1. a-In–Ga–Zn–O with cation ratio In:Ga:Zn = 4:2:3, O atom (bonded to 1 In, 1 Ga and 1 Zn; 3.57 Å from the defect) at interstitial H (charge +1; as a hydroxyl; nearest metals Ga at 2.4 Å, In at 2.7 Å, Ga at 2.8 Å, In at 2.8 Å and In at 2.8 Å): HSE06 on r2SCAN geometries (remark: such values missed their lab check; a learned potential made the glass) oxygen-17 quadrupolar coupling C_Q 5.79 MHz
2. interstitial O in loosely packed, low-density amorphous InGaZnO₄ (4.75 g/cm³), at a site where it rests at charge 0 as a peroxide ion, with O bonded to Zn at 1.95 Å, In at 2.15 Å, and O bonded to Zn at 2.12 Å, In at 2.29 Å, In at 2.31 Å: hybrid DFT (HSE06) (remark: a learned potential made the glass; not checked against measurements, and a related check on crystals missed; a single hole may be bound too weakly; one site in one model) charge-state transition level (-1/0) under the CBM 0.90 eV, charge-state transition level (-2/-1) under the CBM 1.22 eV, acceptor ionization energy (-1/0) 1.79 eV, charge-state transition level (-2/-1) referenced to the VBM 1.47 eV
3. Si(001)-(2×1) surface terminated with hydrogen except at the reaction site, band of the Si-H stretch of SiH bonded to B and two Si (one mode per cell) at the reacting site after the step BH3(g) → BH2* + H* (at the two atoms of one dimer (bare Si and bare Ge)), 2.4 nm² cell: DFT (PBEsol) (remark: the product may have lower forms) ⟨d⟩ of the stretching bonds 1.514 angstrom
4. ScPtP (Pnma), r2SCAN structure, axes b < a < c: PBEsol + Boltzmann transport with a constant mean free path (remark: not checked against measurements) relative resistivity change in a transverse magnetic field (orbital effect, averaged over three axes, B times mean free path of 100 T nm) 4.1 %, relative resistivity change in a transverse magnetic field (orbital effect, averaged over three axes, B times mean free path of 1000 T nm) 200 %, orbital LMR at B × MFP = 100 T nm (mean of three axes) 1.2 %, orbital LMR at B × MFP = 1000 T nm (mean of three axes) 26 %
5. the reaction CH2C* → CHC* + H* on Ru/Si-terminated CsCl-type RuSi(110): harmonic transition-state theory on RPBE//rev-vdW-DF2 decadic logarithm of the forward rate coefficient in s⁻¹ at 200 °C -1.3, decadic logarithm of the forward rate coefficient in s⁻¹ at 300 °C 1.3, decadic logarithm of the forward rate coefficient in s⁻¹ at 400 °C 3.2, log10 of the reverse rate constant in s⁻¹ at 300 °C, per site at unit coverages 7.3
6. a-HfO₂ slab with 6.7 surface OH per nm², (cyclopentadienyl)tris(dimethylamido)hafnium adsorbed on a full inhibitor layer of CF3COOH (bound by CF3COOH + OH* → C2O2F3* + H2O; 4.2 per nm²), 1.19 nm² cell, gas at 10 Pa: transition-state theory on ωB97M-V//r2SCAN+rVV10 (remark: not checked against measurements; one patch of a glass that a learned potential made; with estimated vibrations) log10(equilibrium coverage) of the molecularly adsorbed species at 250 °C, as a fraction of sites and with reactions neglected -8.5
7. Ge(GeH₃)₂F-H + HO₂⁻ reaction (aqueous Ge–H oxidation, Ge cluster model), 3 further explicit waters, etchant at 1 mol/L, multistep oxidation: r2SCAN-D4/SMD//B3LYP-D4 (remark: this method missed its lab check; the change with temperature is unreliable; ωB97M-V's barriers for Ge and SiGe are far above those from measured etch rates) log10 of the reaction rate per bond in 1/s from the Eyring equation at 80 °C with 1 M etchant 2.6
8. homogeneous gas reaction in which Co(CH₂CHCH₂)(CO)₃ and AlH₃ swap ligands to yield CoH(CO)₃ and AlH₂(CH₂CHCH₂): ωB97X-D3(BJ) length of the first reactant's cobalt–carbon bond undergoing reaction 1.99 angstrom, Mayer's bond order for the reacting cobalt-carbon bond in the first-listed reactant 1.93, Co Hirshfeld charge (first reactant) -0.02 e, internuclear distance of the reacting Al–H bond in the second reactant 1.59 angstrom, Mayer bond order of the second reactant's reacting aluminum–hydrogen bond 0.95, q(Al) (Hirshfeld, second reactant) 0.49 e